Calculated properties

Boltzmann equation in r2SCAN+U predicts that WBO3 in R-3c (temperature: 300) has a mean relative phonon linewidth at room temperature (BTE, r2SCAN+U) of 0.61 % and a proportion of κ_lat due to intermode phonon tunnelling at room temperature (Boltzmann transport, r²SCAN+U) of 0.88 %. strained cells' stresses (r2SCAN) predicts that ScGeSbTe4 in Pnma (temperature: 900, bands: hse06, carriers: holes, doping: 19) has a longitudinal elastic constant supplied to AMSET of 41 GPa. r2SCAN with spin-orbit coupling gives HgZnO2 in I-42d a band gap calculated with r2SCAN including spin-orbit coupling of 0.00 eV. MPB, on r2SCAN with the gap of HSE06 predicts that ZnBeSi2N4 in I-4 has a minimum wavelength for anomalous GVD in a waveguide of 510 nm.